DFT results

GaZnHfSc [P4mm] was studied in PBEsol, where its lowest optical phonon frequency at Γ (imaginary shown as negative) equals 121.8 cm^-1, its phonon resistivity ρph perpendicular to c at room temperature equals 31.95 μΩ cm, its phonon-limited resistivity along the c axis at room temperature equals 41.75 μΩ cm, its electron-phonon coupling strength λ equals 0.121 and its electron mean free path at room temperature equals 15.10 nm.